Within DFT (r2SCAN), Ga3Ni3Ge (space group No. 166) is found to have a heat of formation of -0.28 eV per atom.

PtIr2 (space group No. 164) was studied in DFT (r2SCAN), where its heat of formation equals 0.02 eV per atom.

AgCs2AsTe4 (space group No. 70) was studied in r2SCAN+rVV10, where its heat of formation equals -0.54 eV per atom.

Rh6Na11KF36 (space group No. 146) was studied in DFT (r2SCAN), where its heat of formation equals -2.36 eV per atom.

Within r2SCAN+rVV10, Sc2TeSe2 (space group No. 166) is found to have a heat of formation of -1.72 eV per atom.

SrCa3Cd2O6 (space group C2/m) was studied in DFT (r2SCAN), where its heat of formation equals -2.52 eV per atom.

SnZn3As2Te2 (space group No. 115) was studied in r2SCAN+rVV10, where its heat of formation equals -0.39 eV per atom.

Within DFT (r2SCAN), Au8Pd4Ca (space group No. 139) is found to have a heat of formation of -0.26 eV per atom.